Computed values

## Co₂ZrGe₂ (I4/mmm), ε_biax = +1.6% in the (110) plane
PBEsol results
remark: without LO-TO splitting
highest Γ-point phonon frequency: 332 cm⁻¹